Relaxed structures from a DFT study of CH3CCHC adsorbed on Al/Cu-terminated θ-CuAl2(101)

They can include metastable forms and reference structures, such as a clean host or a free molecule. Learned potentials proposed many of the starting structures, and made any amorphous part.

A slab (Al48C4Cu24H4), relaxed in rev-vdW-DF2 with the first 30 atoms held:
80
Lattice="12.0884 0 0 -3.0221 11.6434 0 0 0 22.5" pbc="T T F"
Al 3.979 2.763 6
Al 10.023 2.763 6
Al 0.957 6.644 6
Al 7.001 6.644 6
Al -2.065 10.525 6
Al 3.979 10.525 6
Cu 0 1.254 6.348
Cu 6.044 1.254 6.348
Cu 3.022 5.135 6.348
Cu 9.066 5.135 6.348
Cu 0 9.016 6.348
Cu 6.044 9.016 6.348
Al 0.957 3.626 6.696
Al 7.001 3.626 6.696
Al 3.979 7.507 6.696
Al 10.023 7.507 6.696
Al 0.957 11.388 6.696
Al 7.001 11.388 6.696
Al 2.065 1.235 7.896
Al 8.11 1.235 7.896
Al -0.957 5.116 7.896
Al 5.088 5.116 7.896
Al 2.065 8.997 7.896
Al 8.11 8.997 7.896
Cu 3.022 3.607 8.244
Cu 9.066 3.607 8.244
Cu 0 7.488 8.244
Cu 6.044 7.488 8.244
Cu 3.022 11.369 8.244
Cu 9.066 11.369 8.244
Al 5.076 2.085 8.589
Al 11.092 2.081 8.598
Al 2.032 5.96 8.585
Al 8.102 5.968 8.597
Al -0.964 9.833 8.618
Al 5.092 9.849 8.578
Al 6.965 3.596 9.738
Al 3.971 7.443 9.726
Al 0.984 3.565 9.763
Al 10.03 7.447 9.752
Al 0.951 11.327 9.758
Al 7 11.348 9.809
Cu -0.021 5.923 10.135
Cu 6.027 5.96 10.116
Cu 3.028 9.785 10.088
Cu 8.992 2.047 10.181
Cu 3.072 2.059 10.188
Cu 9.055 9.814 10.163
Al 0.968 0.491 10.479
Al 6.984 0.514 10.528
Al 10.014 4.407 10.502
Al 3.958 4.453 10.486
Al 7.075 8.236 10.461
Al 0.95 8.303 10.516
Al 11.118 2.031 11.558
Al 5.085 9.641 11.598
Al 1.995 5.935 11.663
Al 8.043 5.919 11.714
Al -0.939 9.761 11.696
Cu 2.967 0.419 12.024
Al 4.978 2.201 11.95
Cu 0.028 4.321 12.027
Cu 5.981 4.443 12.014
Cu 9.124 8.178 12.04
Cu 3.004 8.271 12.028
Cu 9.104 0.407 12.119
Al 8.019 3.159 12.266
Al -1.27 6.459 12.348
Al 4.654 6.498 12.332
Al 2.026 10.66 12.258
C 6.184 0.676 12.442
Al 1.665 2.532 12.364
Al 7.706 10.221 12.36
C 7.233 0.752 13.471
C 8.206 1.743 13.633
H 4.182 11.611 14.252
H 10.043 2.192 14.719
C 9.032 1.794 14.895
H 9.136 0.797 15.358
H 8.549 2.458 15.634

A slab (Al48C4Cu24H4), relaxed in rev-vdW-DF2 with the first 30 atoms held:
80
Lattice="12.0884 0 0 -3.0221 11.6434 0 0 0 22.5" pbc="T T F"
Al 3.979 2.763 6
Al 10.023 2.763 6
Al 0.957 6.644 6
Al 7.001 6.644 6
Al -2.065 10.525 6
Al 3.979 10.525 6
Cu 0 1.254 6.348
Cu 6.044 1.254 6.348
Cu 3.022 5.135 6.348
Cu 9.066 5.135 6.348
Cu 0 9.016 6.348
Cu 6.044 9.016 6.348
Al 0.957 3.626 6.696
Al 7.001 3.626 6.696
Al 3.979 7.507 6.696
Al 10.023 7.507 6.696
Al 0.957 11.388 6.696
Al 7.001 11.388 6.696
Al 2.065 1.235 7.896
Al 8.11 1.235 7.896
Al -0.957 5.116 7.896
Al 5.088 5.116 7.896
Al 2.065 8.997 7.896
Al 8.11 8.997 7.896
Cu 3.022 3.607 8.244
Cu 9.066 3.607 8.244
Cu 0 7.488 8.244
Cu 6.044 7.488 8.244
Cu 3.022 11.369 8.244
Cu 9.066 11.369 8.244
Al 5.058 2.059 8.577
Al 11.107 2.088 8.595
Al 2.049 5.967 8.58
Al 8.075 5.965 8.591
Al -0.997 9.826 8.575
Al 5.089 9.869 8.579
Al 0.951 3.575 9.734
Al 3.981 7.476 9.725
Al 0.961 11.302 9.713
Al 6.981 3.576 9.765
Al 10.036 7.437 9.762
Al 7.013 11.354 9.777
Cu 6.011 5.919 10.147
Cu 3.021 9.81 10.125
Cu 9.038 9.784 10.15
Cu 2.99 2.017 10.151
Cu 9.02 2.076 10.177
Cu -0.001 5.92 10.167
Al 3.99 4.306 10.43
Al 0.974 0.407 10.468
Al 7.059 0.456 10.476
Al 0.959 8.308 10.482
Al 6.995 8.264 10.494
Al 10.047 4.37 10.564
Al 5.032 1.826 11.614
Al 11.061 1.981 11.611
Al 8 5.855 11.692
Al 2.043 6.016 11.683
Al -1.025 9.703 11.672
Al 5.043 9.743 11.686
Cu 3.025 0.348 11.993
Cu 9.073 0.42 12.048
Cu 9.05 8.168 12.036
Cu 3.04 8.256 12.021
Cu 5.898 4.257 12.075
Cu 0.148 4.379 12.099
Al 1.596 2.355 12.21
Al 7.611 2.482 12.349
Al 4.796 6.595 12.302
Al 1.675 10.29 12.346
Al 7.691 10.26 12.349
C 3.687 4.857 12.369
Al -1.408 6.394 12.369
C 1.612 3.943 13.53
C 2.973 4.313 13.477
H 3.534 4.209 14.425
H 0.14 3.048 14.88
C 1.004 3.726 14.907
H 0.645 4.683 15.32
H 1.747 3.315 15.614

A slab (Al48C4Cu24H4), relaxed in rev-vdW-DF2 with the first 30 atoms held:
80
Lattice="12.0884 0 0 -3.0221 11.6434 0 0 0 22.5" pbc="T T F"
Al 3.979 2.763 6
Al 10.023 2.763 6
Al 0.957 6.644 6
Al 7.001 6.644 6
Al -2.065 10.525 6
Al 3.979 10.525 6
Cu 0 1.254 6.348
Cu 6.044 1.254 6.348
Cu 3.022 5.135 6.348
Cu 9.066 5.135 6.348
Cu 0 9.016 6.348
Cu 6.044 9.016 6.348
Al 0.957 3.626 6.696
Al 7.001 3.626 6.696
Al 3.979 7.507 6.696
Al 10.023 7.507 6.696
Al 0.957 11.388 6.696
Al 7.001 11.388 6.696
Al 2.065 1.235 7.896
Al 8.11 1.235 7.896
Al -0.957 5.116 7.896
Al 5.088 5.116 7.896
Al 2.065 8.997 7.896
Al 8.11 8.997 7.896
Cu 3.022 3.607 8.244
Cu 9.066 3.607 8.244
Cu 0 7.488 8.244
Cu 6.044 7.488 8.244
Cu 3.022 11.369 8.244
Cu 9.066 11.369 8.244
Al 5.076 2.085 8.589
Al 11.092 2.081 8.598
Al 2.032 5.96 8.585
Al 8.102 5.968 8.597
Al -0.964 9.834 8.618
Al 5.093 9.849 8.578
Al 6.965 3.596 9.739
Al 3.97 7.443 9.726
Al 0.983 3.565 9.763
Al 10.03 7.448 9.752
Al 0.952 11.328 9.76
Al 7 11.349 9.811
Cu -0.021 5.924 10.135
Cu 6.027 5.96 10.116
Cu 3.029 9.785 10.088
Cu 8.993 2.048 10.181
Cu 3.072 2.059 10.189
Cu 9.055 9.814 10.163
Al 0.968 0.491 10.48
Al 6.986 0.515 10.525
Al 10.015 4.408 10.501
Al 3.958 4.453 10.487
Al 7.075 8.236 10.461
Al 0.949 8.303 10.516
Al 11.117 2.031 11.558
Al 5.084 9.64 11.598
Al 1.995 5.935 11.663
Al 8.044 5.92 11.713
Al -0.94 9.762 11.697
Cu 2.969 0.42 12.025
Al 4.981 2.2 11.951
Cu 0.028 4.321 12.027
Cu 5.981 4.444 12.014
Cu 9.124 8.178 12.041
Cu 3.003 8.271 12.028
Cu 9.101 0.408 12.122
Al 8.022 3.165 12.267
Al -1.27 6.46 12.347
Al 4.654 6.499 12.332
Al 2.029 10.663 12.259
C 6.192 0.676 12.44
Al 1.664 2.531 12.365
Al 7.704 10.22 12.361
C 7.239 0.755 13.47
C 8.211 1.748 13.633
H 4.19 11.614 14.252
H 10.053 2.188 14.72
C 9.037 1.8 14.895
H 9.129 0.806 15.366
H 8.563 2.476 15.628

A slab (Al48C4Cu24H4), relaxed in rev-vdW-DF2 with the first 30 atoms held:
80
Lattice="12.0884 0 0 -3.0221 11.6434 0 0 0 22.5" pbc="T T F"
Al 3.979 2.763 6
Al 10.023 2.763 6
Al 0.957 6.644 6
Al 7.001 6.644 6
Al -2.065 10.525 6
Al 3.979 10.525 6
Cu 0 1.254 6.348
Cu 6.044 1.254 6.348
Cu 3.022 5.135 6.348
Cu 9.066 5.135 6.348
Cu 0 9.016 6.348
Cu 6.044 9.016 6.348
Al 0.957 3.626 6.696
Al 7.001 3.626 6.696
Al 3.979 7.507 6.696
Al 10.023 7.507 6.696
Al 0.957 11.388 6.696
Al 7.001 11.388 6.696
Al 2.065 1.235 7.896
Al 8.11 1.235 7.896
Al -0.957 5.116 7.896
Al 5.088 5.116 7.896
Al 2.065 8.997 7.896
Al 8.11 8.997 7.896
Cu 3.022 3.607 8.244
Cu 9.066 3.607 8.244
Cu 0 7.488 8.244
Cu 6.044 7.488 8.244
Cu 3.022 11.369 8.244
Cu 9.066 11.369 8.244
Al 5.066 2.082 8.596
Al 11.111 2.072 8.584
Al 2.023 5.938 8.617
Al 8.11 5.967 8.607
Al 5.055 9.844 8.578
Al -0.955 9.851 8.606
Al 3.992 7.446 9.728
Al 7.002 11.318 9.748
Al 0.946 3.543 9.82
Al 6.999 3.563 9.75
Al 10.04 7.46 9.76
Al 0.976 11.329 9.765
Cu 9.005 2.017 10.111
Cu 3.012 2.052 10.135
Cu 6.054 5.925 10.134
Cu 2.994 9.772 10.146
Cu 9.067 9.814 10.134
Cu -0.013 5.915 10.181
Al 4.014 4.432 10.441
Al 1.014 0.513 10.546
Al 6.994 0.457 10.511
Al 9.972 4.381 10.516
Al 7.027 8.269 10.496
Al 0.948 8.21 10.568
Al 11.04 1.856 11.554
Al 5.089 1.993 11.683
Al 8.094 5.938 11.671
Al 5.048 9.727 11.658
Al -1.008 9.768 11.695
Al 2.063 5.887 11.787
Cu 9.038 0.393 12.029
Cu -0.193 4.13 11.997
Cu 6.077 4.321 12.034
Cu 3.061 8.174 12.04
Cu 9.093 8.218 12.031
Cu 3.088 0.447 12.053
Al 7.744 2.533 12.331
Al 4.823 6.508 12.317
Al -1.13 6.666 12.343
Al 1.674 10.264 12.34
Al 7.718 10.297 12.342
Al 2.457 2.884 12.429
C 1.546 4.486 13.085
C -0.683 5.418 13.857
C 0.446 4.588 14.003
H 9.312 5.143 14.415
H 0.395 3.864 14.836
C 10.303 5.277 14.883
H 10.228 6.192 15.495
H 10.477 4.423 15.559

A slab (Al48C4Cu24H4), relaxed in rev-vdW-DF2 with the first 30 atoms held:
80
Lattice="12.0884 0 0 -3.0221 11.6434 0 0 0 22.5" pbc="T T F"
Al 3.979 2.763 6
Al 10.023 2.763 6
Al 0.957 6.644 6
Al 7.001 6.644 6
Al -2.065 10.525 6
Al 3.979 10.525 6
Cu 0 1.254 6.348
Cu 6.044 1.254 6.348
Cu 3.022 5.135 6.348
Cu 9.066 5.135 6.348
Cu 0 9.016 6.348
Cu 6.044 9.016 6.348
Al 0.957 3.626 6.696
Al 7.001 3.626 6.696
Al 3.979 7.507 6.696
Al 10.023 7.507 6.696
Al 0.957 11.388 6.696
Al 7.001 11.388 6.696
Al 2.065 1.235 7.896
Al 8.11 1.235 7.896
Al -0.957 5.116 7.896
Al 5.088 5.116 7.896
Al 2.065 8.997 7.896
Al 8.11 8.997 7.896
Cu 3.022 3.607 8.244
Cu 9.066 3.607 8.244
Cu 0 7.488 8.244
Cu 6.044 7.488 8.244
Cu 3.022 11.369 8.244
Cu 9.066 11.369 8.244
Al 5.059 2.055 8.567
Al 11.124 2.092 8.63
Al 2.05 5.966 8.583
Al 8.079 5.958 8.6
Al -0.994 9.836 8.571
Al 5.082 9.854 8.59
Al 0.97 3.608 9.739
Al 3.971 7.459 9.745
Al 0.971 11.289 9.688
Al 6.987 3.567 9.75
Al 10.03 7.458 9.753
Al 7.005 11.341 9.769
Cu 2.988 2.007 10.139
Cu -0.008 5.944 10.145
Cu 5.993 5.921 10.139
Cu 3.016 9.801 10.13
Cu 9.038 9.805 10.146
Cu 9.021 2.059 10.171
Al 7.051 0.443 10.482
Al 0.937 0.471 10.509
Al 3.993 4.274 10.489
Al 9.944 4.42 10.504
Al 0.993 8.254 10.498
Al 6.984 8.276 10.49
Al 5.042 1.855 11.611
Al -1.014 9.695 11.633
Al 11.024 2.028 11.698
Al 7.973 5.899 11.705
Al 5.025 9.719 11.704
Cu 3.042 0.335 11.94
Al 1.974 5.89 11.899
Cu 9.072 0.41 12.046
Cu 6.003 4.269 12.042
Cu -0.083 4.353 11.975
Cu 3.019 8.214 12.028
Cu 9.05 8.183 12.023
Al 1.56 2.547 12.218
Al 4.744 6.544 12.305
Al 1.679 10.268 12.344
Al 7.682 10.26 12.34
Al 7.638 2.467 12.354
Al -1.42 6.406 12.366
C 3.702 4.81 12.455
C 3.523 3.946 13.629
C 2.688 2.871 13.797
H 4.155 4.214 14.497
H 2.779 1.064 14.999
C 2.609 2.147 15.111
H 1.605 2.256 15.559
H 3.345 2.536 15.835
